DFT results

| Compound | Space group | System | Method | Remark | Result |
|---|---|---|---|---|---|
| MnAt2 | C2/m | neutral interstitial Mn, 36-atom simulation cell | mBEEF | doubtful: the moment doesn't fit the electron count, so bands are partly filled on this k-mesh | net spin moment of the cell 4.247 μB; largest spin moment on one atom 4.481 μB |
| Tl2PtCl5Br | I4mm | neutral H interstitial, 36-atom simulation cell | GAM | - | net spin moment of the cell 1 μB; largest spin moment on one atom 0.469 μB |
| Na3InP2O8 | C2/m | substitutional N impurity at the O site (site 3 of 3), on 1 of 24 sublattice sites | DFT (LDA) | - | net spin moment of the cell 1 μB; largest spin moment on one atom 0.812 μB |
| In2Al3P2As3 | Cm | neutral vacancy on the P sublattice (next to 2 Al and 2 In), 30-atom simulation cell | mBEEF | doubtful | net spin moment of the cell 0.000 μB; largest spin moment on one atom 0.000 μB |
| B-Ta2O5 | C2/c | Ga substituting for Ta, 12.5% Ga | DFT-PBEsol | - | net spin moment of the cell 2 μB; largest spin moment on one atom 0.640 μB |
| Fe3Ni | I4/mmm | substitutional Au impurity at the Fe site (site 1 of 2), on 1 of 27 sublattice sites | DFT-PBEsol | doubtful | net spin moment of the cell 68.51 μB |
| wolframite-type NiMoO4 | - | substitutional Ga impurity at the Ni site, on 1 of 4 sublattice sites | DFT-PBEsol | not the ground state | net spin moment of the cell 5 μB; largest spin moment on one atom 1.349 μB |
| MoO3-II | - | substitutional Ga impurity at the Mo site, on 1 of 8 sublattice sites | r²SCAN+rVV10 | - | net spin moment of the cell 1 μB; largest spin moment on one atom 0.366 μB |